DFT results

Fe3Ni7 [C2/m], (100) surface, 12.4 Å slab by r2SCAN → surface formation energy 2.47 J m-2